Calculated properties

| compound | case | theory | remark | result |
|---|---|---|---|---|
| Be at an Ta site in a-Ta<sub>2</sub>N | unweighted average over sites | PBEsol on r²SCAN geometries | not checked against measurements; a learned potential made the glass; only 2 sites gave a value; sites were chosen for an easy hop of the host's atom | E<sub>b</sub>(solute–V_Ta), neighbouring pair, positive for attraction 0.39 eV; E<sub>a</sub>(vacancy hop) − E<sub>a</sub>(Ta self-hop), from barrier difference minus vacancy binding -0.64 eV |
| Ag at an Ta site in a-Ta<sub>75</sub>Si<sub>25</sub> | unweighted average over sites | PBEsol on r²SCAN geometries | not checked against measurements; a learned potential made the glass; sites were chosen for an easy hop of the host's atom | E<sub>b</sub>(solute–V_Ta), neighbouring pair, positive for attraction 0.31 eV; vacancy-mediated migration barrier into an adjacent Ta vacancy 0.36 eV; E<sub>a</sub>(vacancy hop) − E<sub>a</sub>(Ta self-hop), from barrier difference minus vacancy binding -0.36 eV |
| Al at an Ta site in a-Cu<sub>50</sub>Ta<sub>50</sub> | unweighted average over sites | PBEsol on r²SCAN geometries | not checked against measurements; a learned potential made the glass; only 2 sites gave a value; sites were chosen for an easy hop of the host's atom | E<sub>b</sub>(solute–V_Ta), neighbouring pair, positive for attraction 0.03 eV; vacancy-mediated migration barrier into an adjacent Ta vacancy 0.24 eV |
| Rh on Ta's site in amorphous Ru37Ta37N26 | mean over sites | r2SCAN | not checked against measurements; a learned potential made the glass; only 2 sites gave a value; sites were chosen for an easy hop of the host's atom | E<sub>b</sub>(solute–V_Ta), neighbouring pair, positive for attraction -0.52 eV; vacancy-mediated migration barrier into an adjacent Ta vacancy 0.83 eV; E<sub>a</sub>(vacancy hop) − E<sub>a</sub>(Ta self-hop), from barrier difference minus vacancy binding -0.16 eV |
| Na at an Ta site in a-TaN | unweighted average over sites | r2SCAN | not checked against measurements; a learned potential made the glass; only 1 site gave a value; sites were chosen for an easy hop of the host's atom | E<sub>b</sub>(solute–V_Ta), neighbouring pair, positive for attraction -0.15 eV; vacancy-mediated migration barrier into an adjacent Ta vacancy 0.13 eV; E<sub>a</sub>(vacancy hop) − E<sub>a</sub>(Ta self-hop), from barrier difference minus vacancy binding -0.93 eV |